crystal, space group, case, method, remark, result, experimental value
BiSbSTeSe, Cm, -1% biaxial strain in the (100) plane, r²SCAN+D4, -, theoretical smallest direct gap 0.517 eV, -
Ga3AlPAs3, Pmm2, "+1.5% biaxial strain in the (001) plane, other dimensions held", r2SCAN, -, mean distance to the nearest neighbour 2.437 Å; shortest distance from Al to its first shell of neighbours 2.415 Å; longest distance from Al to its first shell of neighbours 2.474 Å, -
SrCa3Ag6In2, R3m, -, optB88-vdW, -, formation energy -0.35 eV/atom, -
Pd3 Si3 Ti2 Zr1, P3m1, -, LDA, -, hole mass (harmonic mean over directions) 0.831 m_e, -
Sn1 Ti6 Zn1, Pm-3, on the lattice of Ti6ZnGa, PBEsol, -, density of states within about 0.2 eV of the Fermi level 1.135 states/eV per atom, -
Ga2 La1 Mg1 Ni2, P-3m1, at 6 GPa, r²SCAN+rVV10, -, volume 16.8 Å³/atom, -
Pd1 Pt1 Rh1 Y1, Pmmm, -, r2SCAN, -, density 12.15 g/cm³; mean distance to the nearest neighbour 2.869 Å; lattice constant a 4.038 Å; lattice constant b 4.077 Å; lattice constant c 4.094 Å; mean distance from the Y site to its 12 nearest neighbours 2.878 Å, -
Ga1 Ge1 Pt2 Sr2, P4mm, -, r²SCAN-L, -, density of states within about 0.2 eV of the Fermi level 0.686 states/eV per atom, -
Ac2 H4 S2 Sr1, I4/mmm, -, PBEsol+D3(BJ)+SOC, -, elastic constant C13 40.64 GPa; elastic constant C33 82.26 GPa; elastic constant C44 41.85 GPa; Poisson's ratio (Hill average) 0.236; longitudinal speed of sound in a polycrystal 4.430 km/s; transverse speed of sound in a polycrystal 2.603 km/s, -
O1 Ti1 Zr3, Pm-3m, -, PBEsol, -, density of states within about 0.2 eV of the Fermi level 0.810 states/eV per atom, -
Bi1 Rb1 Se1 Te1, R3m, -, DD-RSH-CAM, -, theoretical smallest direct gap 1.977 eV, -
Cd2 S3 Se1 Zn2, Pmm2, -, r2SCAN, -, theoretical smallest direct gap 1.636 eV, -
Al1 B3 Ga2 N2 P4, Cm, +1.5% biaxial strain in the (001) plane, PET-OMAD-S (machine-learned potential), without LO-TO splitting, highest zone-center phonon frequency 882 cm-1, -
Lu1 O7 Sc1 Si2, C2, -, PET-OMAD-S (machine-learned potential), -, bulk modulus 140 GPa, -
Hf3 Sn1 Zn2, P4/mmm, -, LAK, -, formation energy -0.09 eV/atom, -
InAl3AsSb3, Cm, +2% biaxial strain in the (001) plane, SevenNet-0 (machine-learned potential), without LO-TO splitting, highest zone-center phonon frequency 286 cm-1, -
HfZrCo2Zn, Imm2, -, PBEsol, -, elastic Debye temperature 300.2 K, -
L21 ZrNi2Al, -, -, MACE-MPA-0 (machine-learned potential), -, volume 14.4 Å³/atom, -
Al3 Ga1 N1 P3, Amm2, -, HSE06, -, mean electron effective mass 0.23 m_e, -
Ca3MgO, Pm-3m, -, r2SCAN, without LO-TO splitting, highest zone-center phonon frequency 262 cm-1, -
Ca1 Ge3 Rh1, I4mm, -, PET-OMAD-S (machine-learned potential), without LO-TO splitting, highest zone-center phonon frequency 260 cm-1, -
NdInOSe2, P4/nmm, -, r2SCAN, -, formation energy -1.99 eV/atom, -
Tl2GaAl2N5, I-4m2, -, r2SCAN, doubtful: the gap is so narrow that the bands may be inverted, hole mass (harmonic mean over directions) 0.120 m_e, -
Ba1 F6 Pd1, Fm-3m, -, HSE06, without LO-TO splitting, highest zone-center phonon frequency 618 cm-1, -
Ag2 Au1, C2/m, -2.25% biaxial strain in the (001) plane, HSE06, -, theoretical band gap 0.00 eV, -
Mg1 Pb1 Se2, P-3m1, -, HSE06, -, mean electron effective mass 0.26 m_e, -
Ca1 O6 Ta1 V1, Cm, -, LDA, doubtful: it includes the strain energy of another functional's geometry, formation energy -3.09 eV/atom, -
chalcopyrite ZnSiN2, -, -, PBEsol, -, lowest optical phonon at the zone centre (negative if imaginary) 178.8 cm⁻¹; mean electronic relative permittivity 5.266; long-wavelength refractive index (mean over directions) 2.295; birefringence (extraordinary less ordinary index) -0.033, "ZnSiN2 (Pna21): refractive index = 2.205 (film, at 676.4 nm, along c, TE max guided mode, assumed to be n_z)"
Ni2PtPd, P4/mmm, -, optB88-vdW, -, formation energy -0.03 eV/atom, -
Br3 Cl1 K1 O1 V1, P1, "+1.5% biaxial strain in the (001) plane, other dimensions held", r2SCAN, -, mean distance to the nearest neighbour 2.282 Å; shortest distance from Br to its first shell of neighbours 2.429 Å; longest distance from Br to its first shell of neighbours 2.458 Å, -
F6 Fr1 Ru1, R-3m, -, HSE03, without LO-TO splitting, highest zone-center phonon frequency 667 cm-1, -
Ag2 Cd1 Se3 Si1 Te1, Cm, +3% biaxial strain in the (100) plane, HSE06, -, theoretical band gap 1.08 eV, -